Calculated properties

r²SCAN predicts that trigonal CdF<sub>6</sub>HgZn (P-31c) has a formation energy from the elements of -2.18 eV atom⁻¹.

r²SCAN predicts that rhombohedral Ag<sub>2</sub>MgSr (R-3m) has a formation energy from the elements of -0.23 eV atom⁻¹.

r²SCAN predicts that WFeB (P-62m) has a formation energy from the elements of -0.29 eV atom⁻¹.

r²SCAN gives rhombohedral Al<sub>5</sub>La<sub>2</sub>O<sub>24</sub>Sr<sub>6</sub>Ta<sub>3</sub> (R-3m) a formation energy from the elements of -3.42 eV atom⁻¹.

r²SCAN predicts that Mg6InAl (P4/mmm) has a formation energy from the elements of -0.05 eV atom⁻¹.

r²SCAN predicts that inverse Heusler Fe<sub>2</sub>RhSi has a formation energy from the elements of -0.41 eV atom⁻¹.

r2SCAN+U gives Ba(VO)2(HSeO3)2(SeO3)2 (P21/c) a formation energy from the elements of -1.61 eV atom⁻¹.

r²SCAN predicts that monoclinic AgSc<sub>5</sub> (Cm) has a formation energy from the elements of -0.03 eV atom⁻¹.

r²SCAN predicts that monoclinic Ca<sub>2</sub>NbO<sub>6</sub>Ru (P2<sub>1</sub>/m) has a formation energy from the elements of -2.68 eV atom⁻¹.

r²SCAN predicts that tetragonal In<sub>2</sub>MgY<sub>2</sub> (P4/mbm) has a formation energy from the elements of -0.53 eV atom⁻¹.

r²SCAN predicts that KGdCuS3 (Cmcm) has a formation energy from the elements of -1.45 eV atom⁻¹.

r²SCAN gives cubic MgSiZn (F-43m) a formation energy from the elements of -0.05 eV atom⁻¹.